formula & space group & system & method & remark & result \\
\hline
CoPtNiSi3 & R3m & (11-20) surface, 7.4 Å film & r²SCAN & doubtful: the cells may differ in a second way, such as a distortion that only some of them made, so their differences needn't come from the stated change & E_vac − E_F 4.89 eV \\
WNb₅C₃ & No. 156 & Ta_W center, substituted fraction x = 1/4 & HSE & - & substitution energy -1.05 eV \\
V₅Nb & No. 10 & - & PBEsol+DMFT & - & calculated E_g 0.00 eV \\
Pd₅PtSr₄P₆ & No. 71 & neutral Srᵢ center, supercell of 32 atoms & HSE & - & density of states within about 0.4 eV of the Fermi energy 0.238 states/eV per atom \\